Simulation summary

BEEF-vdW gives cubic Rb$_{2}$KYF$_{6}$ a calculated smallest direct gap of 6.316 eV.

HSEsol predicts that C$_{2}$H$_{8}$MgN$_{2}$O$_{4}$S$_{2}$ (P2$_{1}$/c, no. 14) (at p = 2 GPa) has a calculated smallest direct gap of 5.330 eV.

r2SCAN+D3(BJ) predicts that Zr$_{2}$I$_{5}$F (Amm2, no. 38) has a calculated smallest direct gap of 0.363 eV.

HSEsol gives C$_{7}$H$_{9}$NO$_{2}$Se (P1, no. 1) a calculated smallest direct gap of 5.160 eV.

DFT-PBEsol predicts that BaPd2S4 (P21/m) (-0.8% biaxial strain in the (001) plane) has a calculated smallest direct gap of 1.026 eV.

DFT-PBEsol predicts that Y$_{6}$WO$_{12}$ (R$\bar{3}$, no. 148) (uniaxially strained by +2% along [0001]) has a calculated smallest direct gap of 3.121 eV.

DFT-r2SCAN predicts that Ca$_{3}$Al$_{2}$O$_{6}$ (I4/mmm, no. 139) has a calculated smallest direct gap of 3.298 eV.

DFT-HSE06 gives ScN (P$\bar{6}$m2, no. 187) a calculated smallest direct gap of 0.962 eV. Experimentally, ScN (rock-salt, Fm-3m) has a smallest direct gap of 2.1 eV.

DFT-HSE06 gives AgAuAl$_{2}$O$_{4}$ (P$\bar{6}$m2, no. 187) a calculated smallest direct gap of 2.779 eV.

revTPSS predicts that Rb2SnSe2O8 (R-3m) has a calculated smallest direct gap of 3.545 eV.

r2SCANh gives MgZrO$_{3}$ (R$\bar{3}$c, no. 167) a calculated smallest direct gap of 5.639 eV.

DFT-HSE06 gives Ge₆SSeTe₄ (P3̄m1) a calculated smallest direct gap of 0.533 eV.